Relaxed structures from a DFT study of interstitial H in amorphous In-Si-Zn oxide (In:Si:Zn = 3:1:2)

They can include metastable forms and reference structures, such as a clean host or a free molecule. Learned potentials proposed many of the starting structures, and made any amorphous part.

A periodic cell (HIn30O85Si10Zn20, charge -1), relaxed in HSE06:
146
Lattice="12.3342 0 0 0 12.3342 0 0 0 12.3342" pbc="T T T"
In 7.139 4.204 0.361
O 5.232 4.859 0.524
O 8.557 5.657 0.531
Zn 1.684 6.6 0.824
O 2.313 8.448 0.763
O 6.117 11.132 1.048
In 11.229 2.324 1.189
O 11.198 0.128 1.287
O 10.326 7.788 1.266
Zn 5.887 9.258 1.333
Zn 0.404 11.252 1.315
O 11.01 4.517 1.359
Zn 8.26 7.441 1.418
In 4.002 11.646 1.352
O 2.9 2.589 1.501
O 7.364 1.094 1.631
In 3.737 4.417 1.858
O 0.023 9.402 2.119
O 2.044 11.807 2.125
O 7.734 3.594 2.34
O 1.99 5.429 2.314
Zn 9.305 4.84 2.518
Si 11.333 8.152 2.507
O 7.165 8.58 2.539
O 4.18 9.691 2.506
Zn 1.814 1.468 2.638
O 9.691 1.887 2.686
Si 8.046 2.052 2.706
O 0.106 2.542 2.839
In 2.084 9.345 2.771
O 12.247 6.916 2.932
O 8.666 11.106 2.861
Zn 10.205 12.113 2.929
In 0.022 4.82 3.039
In 6.718 11.885 3.02
O 4.717 0.121 3.165
O 8.349 6.368 3.223
O 4.227 4.834 3.793
O 10.463 8.615 3.821
In 8.474 9.442 4.02
O 7.535 1.396 4.088
O 10.436 4.297 4.104
O 2.898 7.922 4.208
In 5.039 8.828 4.206
Zn 2.637 5.936 4.302
O 2.063 1.175 4.528
In 10.888 2.251 4.548
Si 7.459 6.642 4.533
O 5.882 6.999 4.535
O 6.575 10.363 4.57
O 1.626 10.582 4.578
O 10.947 0.062 4.683
In 3.404 11.94 4.655
O 0.97 4.702 4.908
Zn 0.564 12.268 5.224
O 7.456 5.198 5.336
In 5.421 4.576 5.389
O 8.273 7.727 5.454
O 4.117 10.166 5.63
In 1.803 2.963 5.771
In 10.758 8.145 5.846
O 3.872 3.026 5.898
In 9.414 4.739 5.904
In 2.288 9.029 5.91
Zn 7.784 1.602 6.001
O 12.31 1.952 5.967
O 9.411 9.915 5.985
O 4.827 0.513 6.106
O 9.451 2.626 6.163
O 6.3 2.802 6.321
O 0.5 7.964 6.256
Zn 9.811 11.783 6.272
O 2.699 5.6 6.402
In 5.972 11.147 6.439
Zn 0.589 5.919 6.527
O 10.836 6.092 6.546
Si 4.9 2.038 6.656
O 7.793 12.198 6.907
O 1.719 12.256 7.049
O 5.244 5.599 7.273
In 8.14 9.005 7.443
O 3.573 7.703 7.49
O 6.124 9.427 7.499
Si 3.683 6.089 7.565
H 10.415 8.308 7.71
O 11.02 12.136 7.73
O 1.592 2.801 7.876
O 1.926 9.765 7.855
In 0.124 1.31 7.955
O 8.837 4.809 7.996
Zn 9.374 2.906 8.146
O 4.663 2.119 8.244
Zn 0.604 8.304 8.261
Si 2.234 11.306 8.252
In 6.967 5.775 8.594
O 0.297 6.374 8.624
O 8.249 7.354 8.655
O 3.809 11.193 8.694
In 10.287 6.364 8.751
In 4.343 9.087 8.761
Zn 3.09 3.208 8.857
O 11.149 2.652 8.978
O 3.239 5.378 8.987
O 8.113 1.845 9.068
O 8.676 10.3 9.061
Zn 7.791 12.116 9.062
In 10.663 10.862 9.326
O 12.041 9.383 9.463
O 1.47 11.969 9.546
In 6.091 2.38 9.764
O 6.138 0.242 10.029
O 6.314 4.455 9.994
O 5.616 7.011 10.075
O 10.623 4.831 10.327
In 1.316 5.681 10.284
O 5.697 9.633 10.269
Si 11.442 3.427 10.38
O 2.969 8.42 10.389
Zn 4.572 11.508 10.533
O 11.473 0.026 10.564
O 3.971 3.134 10.573
O 10.194 7.416 10.6
Zn 8.81 8.834 10.637
O 0.653 3.709 10.708
Zn 8.966 1.876 10.842
In 4.528 5.266 10.862
Si 0.664 12.012 10.975
Si 5.96 8.256 11.067
O 8.609 0.042 11.281
In 11.841 8.762 11.416
O 10.182 9.989 11.452
O 7.209 2.478 11.639
O 10.647 2.564 11.56
O 2.726 5.602 11.784
O 7.374 8.256 11.833
O 0.66 10.622 11.822
O 1.257 0.888 11.86
In 2.953 2.003 11.895
O 0.206 6.822 11.852
Si 3.298 8.907 11.881
O 3.535 10.503 11.932
In 6.724 0.362 12.121
O 4.495 0.634 12.101
In 10.529 5.994 12.158
Zn 10.148 11.74 12.159
O 4.821 8.222 12.294

A periodic cell (HIn30O85Si10Zn20, charge -1), relaxed in r2SCAN:
146
Lattice="12.3342 0 0 0 12.3342 0 0 0 12.3342" pbc="T T T"
O 5.222 4.84 0.529
In 7.084 4.092 0.647
O 8.518 5.568 0.718
Zn 1.685 6.74 0.816
O 2.379 8.509 0.758
Zn 0.339 11.128 1.099
O 6.017 11.296 1.1
O 11.155 0.015 1.295
In 11.161 2.232 1.267
Zn 5.776 9.422 1.301
O 2.622 2.695 1.394
O 10.994 4.5 1.433
Zn 8.135 7.389 1.378
O 10.232 7.59 1.364
In 3.881 11.767 1.357
O 7.035 1.468 1.723
In 3.527 4.531 1.709
O 0.103 9.201 1.891
O 1.887 11.739 2.043
O 1.796 5.623 2.344
O 6.949 8.489 2.443
Si 11.177 8.303 2.481
O 4.156 9.798 2.518
Zn 1.742 1.428 2.559
O 9.569 1.959 2.657
O 7.645 3.77 2.696
Zn 9.268 4.98 2.662
Si 7.957 2.174 2.839
In 2.073 9.45 2.769
O 8.448 11.303 2.813
O 0.049 2.518 2.891
Zn 10.289 11.619 2.897
In 12.271 4.877 3.101
In 6.539 12.075 3.097
O 4.528 0.242 3.201
O 11.788 7.095 3.44
O 10.349 9.406 3.363
O 8.461 6.559 3.512
O 4.134 4.906 3.667
In 8.289 9.47 3.727
O 7.487 1.424 4.182
O 10.414 4.307 4.181
O 2.935 7.951 4.172
In 5.016 8.796 4.162
Zn 2.59 5.994 4.315
O 2.023 1.155 4.429
In 10.84 2.186 4.481
O 6.483 10.395 4.495
O 10.91 0.001 4.593
O 5.892 6.936 4.631
O 1.585 10.569 4.614
Si 7.52 6.817 4.794
In 3.374 11.981 4.829
O 1.017 4.751 4.893
Zn 0.511 12.26 5.138
In 5.383 4.748 5.283
In 11.205 7.659 5.49
O 8.064 8.208 5.479
In 1.854 2.959 5.598
O 3.931 3.039 5.735
O 4.133 10.174 5.696
O 7.599 5.492 5.782
O 0.01 1.955 5.874
In 2.343 9.01 5.945
O 4.98 0.58 6.054
Zn 7.753 1.643 6.082
In 9.523 4.656 6.058
O 9.504 2.514 6.203
Zn 9.767 12.01 6.174
O 6.353 2.973 6.286
H 10.339 9.48 6.28
O 2.811 5.558 6.426
O 0.815 7.681 6.377
In 6.043 11.15 6.42
Si 4.973 2.129 6.565
Zn 0.789 5.674 6.787
O 11.06 5.856 6.789
O 9.76 10.095 6.798
O 7.877 12.172 6.775
O 2.005 0.006 6.929
O 5.273 5.647 7.248
O 3.591 7.754 7.532
O 11.165 12.311 7.532
Si 3.74 6.136 7.598
In 8.125 8.986 7.581
O 6.146 9.487 7.585
O 1.647 3.004 7.743
O 1.756 9.859 7.824
In 0.297 1.408 7.87
O 4.691 2.174 8.153
Zn 9.517 2.658 8.206
O 8.998 4.57 8.161
Si 2.256 11.348 8.186
Zn 0.724 8.217 8.297
In 7.119 5.631 8.351
O 8.473 7.182 8.427
Zn 3.165 3.301 8.761
O 0.411 6.309 8.787
In 4.438 9.087 8.841
In 10.711 10.813 8.835
O 3.767 11.165 8.775
In 10.415 6.186 8.877
O 11.309 2.589 9.047
O 3.293 5.446 9.037
O 8.186 1.666 9.127
O 11.704 9.097 9.272
O 8.713 10.244 9.312
O 1.324 12.085 9.356
Zn 7.821 11.972 9.511
In 6.127 2.392 9.7
O 6.307 4.447 9.792
O 6.081 0.289 10.105
O 5.674 7.054 10.065
O 5.809 9.672 10.338
In 1.397 5.594 10.422
O 2.982 8.44 10.382
O 11.3 12.105 10.449
O 3.959 3.163 10.514
Si 11.592 3.298 10.482
O 10.863 4.747 10.48
Zn 4.496 11.619 10.581
O 10.124 7.302 10.674
O 0.837 3.525 10.821
In 4.641 5.269 10.838
Zn 8.921 8.886 10.843
Si 0.541 11.96 10.82
Zn 8.98 1.874 10.924
Si 6.03 8.26 11.096
In 11.835 8.714 11.332
O 8.499 0.063 11.467
O 10.724 2.422 11.595
O 7.24 2.577 11.615
O 0.72 10.531 11.584
O 1.091 0.822 11.743
In 2.695 2.133 11.757
O 2.819 5.552 11.937
O 0.227 6.805 11.869
O 7.429 8.198 11.89
Si 3.338 8.946 11.866
O 3.571 10.543 11.929
O 10.211 9.775 11.973
O 4.311 0.769 12.098
Zn 10.091 11.63 12.107
In 6.583 0.558 12.226
In 10.51 5.943 12.26
O 4.849 8.249 12.289

A periodic cell (HIn30O85Si10Zn20, charge -1), relaxed in HSE06:
146
Lattice="12.3342 0 0 0 12.3342 0 0 0 12.3342" pbc="T T T"
O 5.2 4.806 0.541
In 7.093 4.137 0.583
O 8.531 5.585 0.658
O 2.401 8.493 0.749
Zn 1.705 6.719 0.802
Zn 0.361 11.138 1.1
O 6.027 11.293 1.119
O 11.161 0.017 1.298
In 11.149 2.244 1.285
O 10.278 7.588 1.342
Zn 5.785 9.411 1.292
O 2.643 2.69 1.413
O 11.004 4.52 1.446
Zn 8.175 7.404 1.357
In 3.897 11.742 1.376
O 7.071 1.424 1.715
In 3.551 4.504 1.765
O 0.132 9.207 1.912
O 1.907 11.753 2.039
O 1.821 5.604 2.344
O 7.001 8.519 2.412
Si 11.199 8.303 2.476
O 4.156 9.775 2.514
Zn 1.74 1.43 2.579
O 7.669 3.769 2.599
Zn 9.283 4.982 2.647
O 9.579 1.97 2.678
Si 7.963 2.184 2.807
In 2.086 9.433 2.768
O 0.045 2.527 2.889
O 8.466 11.342 2.926
Zn 10.313 11.618 2.911
In 12.282 4.891 3.115
In 6.552 12.088 3.103
O 4.538 0.214 3.214
O 10.344 9.412 3.314
O 8.455 6.574 3.447
O 11.8 7.098 3.436
O 4.163 4.884 3.707
In 8.295 9.473 3.727
O 7.446 1.492 4.156
O 10.421 4.322 4.191
O 2.933 7.956 4.178
In 5.003 8.815 4.176
Zn 2.617 5.987 4.335
O 2.029 1.159 4.45
In 10.848 2.211 4.495
O 6.466 10.39 4.476
O 10.935 0.028 4.599
O 5.879 6.961 4.579
O 1.606 10.566 4.6
Si 7.502 6.82 4.721
In 3.371 11.976 4.826
O 1.036 4.742 4.901
Zn 0.521 12.263 5.166
In 5.411 4.745 5.317
O 8.042 8.193 5.447
In 11.191 7.659 5.503
In 1.848 2.95 5.625
O 7.576 5.462 5.653
O 4.127 10.177 5.695
O 3.913 3.046 5.786
O 0.003 1.974 5.887
In 2.336 9.015 5.935
Zn 7.756 1.676 6.041
O 4.957 0.581 6.068
In 9.487 4.684 6.053
O 9.497 2.556 6.207
Zn 9.772 12.005 6.162
O 6.332 2.969 6.293
H 10.301 9.476 6.28
O 2.834 5.58 6.435
O 0.82 7.684 6.375
In 6.062 11.176 6.377
Si 4.962 2.125 6.583
O 7.877 12.201 6.696
Zn 0.792 5.687 6.786
O 11.043 5.826 6.816
O 9.733 10.093 6.794
O 1.967 12.324 6.92
O 5.305 5.664 7.269
O 3.629 7.759 7.548
O 11.165 12.296 7.534
Si 3.764 6.144 7.611
In 8.106 8.982 7.555
O 6.156 9.554 7.579
O 1.638 2.967 7.761
O 1.79 9.846 7.822
In 0.254 1.42 7.877
O 4.709 2.161 8.174
Zn 9.468 2.7 8.212
O 8.926 4.606 8.153
Si 2.233 11.351 8.18
Zn 0.716 8.215 8.287
O 8.441 7.205 8.438
In 7.073 5.681 8.493
Zn 3.168 3.286 8.759
O 0.411 6.306 8.791
In 4.42 9.144 8.816
In 10.704 10.812 8.834
O 3.737 11.199 8.792
In 10.393 6.173 8.865
O 3.307 5.43 9.03
O 8.179 1.656 9.145
O 11.266 2.582 9.065
O 11.735 9.133 9.275
O 8.72 10.243 9.293
O 1.29 12.074 9.34
Zn 7.813 11.942 9.572
In 6.147 2.362 9.704
O 6.285 4.402 9.846
O 6.074 0.275 10.142
O 5.719 6.964 10.101
O 5.812 9.605 10.297
In 1.381 5.585 10.415
O 3.015 8.453 10.375
O 11.291 12.101 10.449
O 3.918 3.137 10.527
Si 11.557 3.303 10.49
O 10.806 4.738 10.475
O 10.148 7.296 10.643
Zn 4.446 11.658 10.594
O 0.792 3.548 10.821
Zn 8.93 8.871 10.818
Si 0.531 11.959 10.812
Zn 8.971 1.854 10.945
In 4.605 5.222 10.857
Si 6.037 8.217 11.082
In 11.84 8.713 11.315
O 8.493 0.046 11.492
O 10.711 2.432 11.621
O 7.233 2.563 11.632
O 0.715 10.539 11.584
O 1.099 0.824 11.713
In 2.702 2.117 11.791
O 2.8 5.543 11.91
O 0.231 6.813 11.857
O 7.438 8.195 11.866
Si 3.365 8.933 11.863
O 10.219 9.764 11.947
O 3.605 10.525 11.947
O 4.301 0.753 12.124
Zn 10.102 11.617 12.11
In 6.576 0.548 12.241
In 10.528 5.949 12.248
O 4.868 8.226 12.28

A periodic cell (HIn30O85Si10Zn20, charge -1), relaxed in r2SCAN:
146
Lattice="12.3342 0 0 0 12.3342 0 0 0 12.3342" pbc="T T T"
O 5.241 4.795 0.486
In 7.12 4.087 0.584
O 8.727 5.297 0.823
Zn 1.712 6.712 0.833
Zn 8.632 8.515 0.78
O 2.257 8.541 0.876
O 5.973 11.101 0.936
In 11.267 2.206 1.139
O 11.475 4.341 1.127
O 11.033 0.033 1.17
Zn 5.724 9.156 1.282
Zn 0.232 11.181 1.288
In 3.872 11.628 1.28
O 2.725 2.616 1.392
O 10.371 7.661 1.424
O 7.157 1.22 1.645
In 3.629 4.456 1.751
O 7.281 8.461 2.109
O 1.915 11.671 2.062
O 12.316 9.382 2.202
O 1.986 5.595 2.303
Zn 1.795 1.378 2.547
O 4.188 9.605 2.541
O 9.575 1.926 2.624
O 7.514 3.622 2.667
Zn 9.032 5.038 2.739
Si 11.308 8.152 2.675
Si 7.933 2.058 2.787
In 2.047 9.447 2.824
O 8.569 11.052 2.755
Zn 10.063 12.141 2.837
O 0.058 2.345 2.857
In 0.037 4.84 2.918
In 6.607 11.841 2.881
O 4.597 0.023 3.151
O 12.162 6.945 3.286
O 4.191 4.904 3.73
In 8.366 9.231 3.683
O 8.463 6.476 3.844
O 10.413 8.784 3.915
O 10.431 4.438 3.999
O 7.512 1.245 4.119
Zn 2.555 5.971 4.289
O 2.786 7.969 4.322
O 2.187 1.109 4.41
In 4.838 8.788 4.362
O 6.458 10.285 4.363
O 10.935 0.11 4.51
In 10.858 2.365 4.479
O 1.166 4.558 4.615
O 5.831 6.98 4.652
O 1.653 10.674 4.66
In 3.477 11.888 4.844
Zn 0.544 0.022 5.04
Si 7.421 6.835 4.987
In 5.37 4.758 5.38
In 1.929 2.895 5.495
O 7.915 8.288 5.525
H 12.23 4.724 5.63
O 0.077 1.921 5.771
O 3.964 3.041 5.783
In 11.435 8.377 5.833
Zn 7.939 1.805 5.941
O 4.041 10.033 5.941
O 5.048 0.537 6.024
In 9.701 5.098 6.014
In 1.862 8.971 5.993
O 9.517 2.874 6.12
O 7.485 5.596 6.073
In 6.484 11.355 6.143
Zn 10.005 11.834 6.104
O 6.387 2.94 6.252
Si 5.022 2.091 6.547
O 11.735 4.778 6.488
O 2.616 5.726 6.474
O 8.196 -0.001 6.653
O 10.191 9.928 6.689
O 10.179 7.078 6.869
O 1.887 0.174 7.075
O 5.137 5.796 7.259
In 8.474 8.962 7.432
O 6.534 9.821 7.447
Zn 0.992 5.143 7.463
O 11.277 12.306 7.517
O 1.629 3.182 7.682
Si 3.607 6.224 7.654
O 3.353 7.846 7.717
In 0.249 1.531 7.796
O 1.548 9.973 7.895
O 4.687 2.122 8.12
Zn 9.451 2.934 8.128
In 4.613 9.456 8.054
O 9.112 4.868 8.184
Si 2.141 11.446 8.262
In 7.081 5.767 8.41
Zn 3.181 3.261 8.74
In 10.905 10.724 8.727
O 3.692 11.261 8.676
O 0.438 6.458 8.827
O 8.196 7.477 8.816
In 10.438 6.443 8.926
O 8.193 1.783 9.031
O 11.259 2.655 8.962
O 3.167 5.402 9.025
Zn 1.203 8.381 9.066
O 8.856 10.329 9.147
O 11.692 8.964 9.43
Zn 7.9 12.018 9.373
O 1.344 12.057 9.572
In 6.128 2.35 9.651
O 6.268 4.406 9.695
O 6.089 0.211 9.99
O 5.54 6.918 10.008
O 5.366 9.572 9.999
Si 11.606 3.312 10.408
O 11.088 4.851 10.422
Zn 8.688 8.754 10.406
O 3.945 3.075 10.493
In 1.264 5.592 10.542
Zn 4.486 11.471 10.482
O 11.237 12.027 10.451
O 2.407 8.248 10.561
O 0.881 3.411 10.704
In 4.576 5.181 10.809
O 10.01 7.263 10.827
Zn 8.945 1.891 10.852
Si 5.745 8.263 10.869
Si 0.446 11.933 10.954
O 8.457 0.072 11.344
O 10.673 2.472 11.485
In 11.586 8.703 11.532
O 7.171 2.523 11.588
O 7.172 8.426 11.605
In 2.667 2.056 11.746
O 0.488 10.504 11.768
O 3.346 10.509 11.816
O 0.968 0.811 11.9
O 2.781 5.48 11.931
Si 3.071 8.919 11.854
O 4.287 0.655 12.032
O 0.166 6.836 11.977
O 9.78 9.669 12.005
Zn 9.984 11.56 12.019
In 6.529 0.469 12.113
O 4.624 8.251 12.124
In 10.552 5.837 12.32

A periodic cell (HIn30O85Si10Zn20, charge -1), relaxed in HSE06:
146
Lattice="12.3342 0 0 0 12.3342 0 0 0 12.3342" pbc="T T T"
O 5.231 4.781 0.487
In 7.118 4.114 0.569
O 8.721 5.315 0.806
Zn 1.719 6.703 0.824
Zn 8.645 8.524 0.761
O 2.266 8.535 0.88
O 5.98 11.107 0.943
O 11.042 0.049 1.182
In 11.234 2.229 1.164
O 11.435 4.358 1.161
Zn 5.722 9.157 1.27
Zn 0.245 11.189 1.294
In 3.887 11.621 1.289
O 2.749 2.62 1.399
O 10.393 7.682 1.412
O 7.191 1.191 1.638
In 3.646 4.449 1.775
O 7.298 8.5 2.085
O 1.934 11.684 2.058
O 12.331 9.394 2.234
O 1.997 5.575 2.293
O 4.189 9.598 2.545
Zn 1.796 1.395 2.557
O 9.578 1.933 2.642
O 7.519 3.614 2.624
Zn 9.021 5.051 2.74
Si 11.322 8.155 2.673
Si 7.935 2.056 2.772
In 2.059 9.449 2.815
O 8.584 11.051 2.82
O 0.049 2.356 2.855
In 0.039 4.847 2.926
In 6.627 11.828 2.877
Zn 10.076 12.145 2.851
O 4.619 0.005 3.15
O 12.173 6.94 3.259
O 4.218 4.913 3.737
In 8.367 9.207 3.68
O 8.403 6.512 3.787
O 10.414 8.76 3.914
O 10.418 4.445 4.017
O 7.49 1.262 4.1
Zn 2.563 5.97 4.287
O 2.776 7.984 4.322
O 2.196 1.119 4.421
In 4.828 8.802 4.369
O 6.457 10.277 4.361
O 10.945 0.125 4.526
In 10.866 2.374 4.489
O 1.173 4.549 4.611
O 1.669 10.686 4.64
O 5.823 7.014 4.685
In 3.484 11.895 4.821
Si 7.415 6.841 4.979
Zn 0.554 0.031 5.052
In 5.38 4.754 5.386
In 1.927 2.897 5.511
O 7.944 8.277 5.53
H 12.23 4.702 5.638
O 0.079 1.93 5.776
O 3.955 3.048 5.798
In 11.403 8.383 5.844
Zn 7.934 1.812 5.913
O 4.042 10.054 5.921
O 5.037 0.545 6.022
In 9.71 5.078 6.033
O 7.497 5.585 6.034
In 1.819 8.99 5.951
O 9.52 2.864 6.126
In 6.473 11.368 6.117
Zn 10.002 11.832 6.114
O 6.377 2.942 6.227
Si 5.02 2.095 6.543
O 11.745 4.745 6.495
O 2.63 5.727 6.477
O 8.181 0.001 6.61
O 10.17 9.915 6.71
O 10.218 7.032 6.871
O 1.845 0.164 7.085
O 5.154 5.774 7.258
In 8.431 8.993 7.437
O 6.512 9.85 7.43
Zn 1.002 5.143 7.465
O 11.263 12.305 7.537
O 1.627 3.163 7.688
Si 3.628 6.217 7.652
O 3.398 7.831 7.721
In 0.229 1.534 7.793
O 1.597 9.943 7.864
In 4.595 9.474 8.027
O 4.714 2.131 8.12
Zn 9.446 2.925 8.136
O 9.087 4.863 8.178
Si 2.136 11.429 8.251
In 7.073 5.763 8.421
Zn 3.195 3.26 8.73
In 10.89 10.731 8.743
O 3.689 11.274 8.663
O 0.432 6.44 8.844
O 8.186 7.476 8.782
In 10.423 6.418 8.921
O 11.252 2.643 8.981
O 3.183 5.387 9.013
O 8.186 1.783 9.051
Zn 1.21 8.376 9.059
O 8.847 10.336 9.146
O 11.719 9 9.432
Zn 7.894 12.021 9.415
O 1.331 11.988 9.565
In 6.136 2.349 9.659
O 6.26 4.399 9.695
O 6.083 0.219 10.018
O 5.549 6.894 10.028
O 5.34 9.547 9.973
Si 11.579 3.32 10.421
O 11.002 4.835 10.425
Zn 8.686 8.746 10.394
O 3.928 3.065 10.499
In 1.266 5.59 10.545
Zn 4.486 11.454 10.476
O 11.246 12.021 10.462
O 2.398 8.264 10.569
O 0.841 3.457 10.72
In 4.569 5.168 10.81
O 10.019 7.268 10.801
Zn 8.932 1.893 10.878
Si 5.735 8.257 10.856
Si 0.456 11.915 10.953
O 8.454 0.075 11.368
O 10.67 2.469 11.508
In 11.588 8.698 11.512
O 7.16 2.534 11.604
O 7.163 8.441 11.581
In 2.702 2.034 11.77
O 0.478 10.5 11.786
O 3.358 10.506 11.83
O 1.01 0.8 11.862
O 2.785 5.498 11.907
Si 3.073 8.919 11.857
O 0.157 6.829 11.966
O 9.793 9.669 11.983
Zn 9.998 11.564 12.023
In 6.524 0.474 12.125
O 4.301 0.646 12.057
O 4.625 8.252 12.117
In 10.548 5.845 12.314

A periodic cell (In30O85Si10Zn20), relaxed in r2SCAN:
145
Lattice="12.3342 0 0 0 12.3342 0 0 0 12.3342" pbc="T T T"
In 7.043 4.08 0.544
O 5.161 4.813 0.594
O 8.53 5.503 0.605
Zn 1.655 6.707 0.855
O 2.295 8.499 0.878
O 5.911 11.259 1.069
O 11.056 0.044 1.185
Zn 5.602 9.388 1.246
Zn 0.24 11.163 1.163
In 11.16 2.252 1.288
Zn 8.007 7.282 1.282
In 3.786 11.749 1.329
O 2.593 2.632 1.427
O 10.328 7.534 1.388
O 11.006 4.495 1.487
O 6.995 1.448 1.69
In 3.492 4.471 1.808
O 0.026 9.248 2.034
O 1.822 11.673 2.101
O 6.82 8.456 2.337
O 1.773 5.634 2.423
Zn 1.691 1.373 2.591
O 7.643 3.763 2.605
Zn 9.273 4.931 2.646
Si 11.163 8.266 2.555
O 4.072 9.757 2.565
O 8.373 11.359 2.557
O 9.541 1.938 2.681
Si 7.91 2.176 2.804
Zn 10.048 12.103 2.828
O 0.01 2.496 2.947
In 1.994 9.471 2.86
In 6.445 12.127 3.025
O 4.43 0.204 3.201
In 12.274 4.854 3.194
O 8.369 6.549 3.261
In 8.177 9.544 3.427
O 10.233 9.264 3.501
O 4.177 4.934 3.745
O 11.698 7.215 3.739
O 7.441 1.434 4.155
O 10.419 4.419 4.233
In 5.007 8.824 4.163
O 2.817 7.937 4.347
O 1.976 1.036 4.445
Zn 2.594 5.933 4.416
O 6.491 10.437 4.381
O 10.84 0.083 4.54
In 10.809 2.291 4.603
Si 7.535 6.818 4.616
O 5.912 7.027 4.633
O 1.528 10.505 4.755
O 1.106 4.628 4.899
In 3.381 11.968 4.923
O 8.238 8.201 5.213
In 5.502 4.769 5.33
In 10.556 8.191 5.328
Zn 0.401 12.192 5.265
In 1.89 2.822 5.54
O 7.644 5.492 5.572
O 4.209 10.162 5.741
O 3.939 3.039 5.772
O 0.027 1.897 5.891
O 5.048 0.58 6.046
Zn 7.862 1.717 6.044
In 2.444 9.042 6.054
Zn 9.877 11.771 6.125
In 9.647 4.92 6.192
O 9.49 2.713 6.25
O 6.381 2.978 6.281
In 6.251 11.229 6.308
O 2.673 5.734 6.52
Si 5.013 2.132 6.568
O 10.116 9.835 6.566
O 8.055 12.211 6.655
O 9.986 7.058 6.917
O 2.149 0 7.004
Zn 0.887 5.083 7.099
O 11.397 4.772 7.332
O 5.252 5.71 7.283
O 6.432 9.495 7.326
O 11.505 12.073 7.311
In 8.428 8.857 7.459
O 1.638 3.062 7.719
Si 3.712 6.148 7.679
O 3.555 7.803 7.67
O 1.642 9.821 7.786
In 0.279 1.419 7.882
O 4.723 2.165 8.155
Zn 9.48 2.925 8.239
Si 2.296 11.275 8.212
O 8.881 4.822 8.278
In 4.86 9.097 8.576
In 7.039 5.787 8.675
In 10.914 10.637 8.67
Zn 3.178 3.248 8.772
In 10.715 6.186 8.798
O 0.648 6.454 8.796
O 3.804 10.964 8.753
O 7.895 7.61 8.965
O 8.194 1.749 9.078
O 11.245 2.415 9.116
O 3.276 5.367 9.059
Zn 1.312 8.311 9.097
O 8.865 10.317 9.07
O 11.839 8.962 9.346
O 1.423 11.938 9.444
Zn 7.916 11.974 9.437
In 6.141 2.366 9.711
O 6.273 4.437 9.986
O 6.106 0.216 10.051
O 5.417 7.011 10.056
O 5.776 9.614 10.332
O 11.324 11.986 10.345
O 3.942 3.081 10.532
Si 11.669 3.167 10.489
O 11.225 4.732 10.475
In 1.253 5.482 10.507
O 2.652 8.331 10.492
O 10.121 7.141 10.595
Zn 8.745 8.635 10.574
Zn 4.506 11.528 10.564
O 0.943 3.287 10.772
Si 0.529 11.841 10.849
Zn 8.997 1.846 10.881
In 4.506 5.178 10.91
Si 5.888 8.175 11.09
O 8.504 0.043 11.392
In 11.632 8.653 11.413
O 7.244 2.497 11.611
O 10.703 2.457 11.626
O 0.581 10.433 11.688
O 1.066 0.691 11.8
In 2.653 2.058 11.767
O 9.906 9.637 11.837
O 0.179 6.786 11.936
O 7.284 8.031 11.863
Si 3.143 8.919 11.897
O 3.444 10.505 11.896
O 2.697 5.434 12.007
Zn 10.056 11.494 11.984
O 4.28 0.697 12.054
In 6.591 0.477 12.18
In 10.517 5.86 12.239
O 4.678 8.227 12.245
